Simulation summary

At the r²SCAN level, Ga$_2$Sr$_3$P$_4$ (C2/c, no. 15) shows an electronic part of the relative permittivity at the r²SCAN level of 8.21.